Simulation summary

Crystal	Space group	Case	Theory	Result
orthorhombic Y2AuCu	Amm2	-	r2SCAN	computed E_gap 0.0 eV
tetragonal CaInN	P4/nmm	on the lattice of SrInN	r2SCAN	lowest ω_opt(Γ) (< 0 if imaginary) 78.01 cm⁻¹
In2LuAlSe2S4	P1	-	r2SCAN	CBM effective mass 0.22 m0
tetragonal LaRh2P2	I4/mmm	-	HSEsol	computed E_gap 0.0 eV